Simulation summary

Task: estimate the DFT-LDA result for InGa2P3 (Cc).
Answer: lattice parameter a 6.772 Å, length of lattice vector b 11.75 Å, lattice parameter c 6.761 Å, density 4.540 g/cm3, mean nearest-neighbour distance 2.361 Å and lattice angle β of the conventional cell 109.3 degrees

Task: estimate the GGA-PBE result for LaNiGa (No. 14).
Answer: lattice parameter a 6.092 Å, length of lattice vector b 6.369 Å, lattice parameter c 7.802 Å and lattice angle β of the conventional cell 124.0 degrees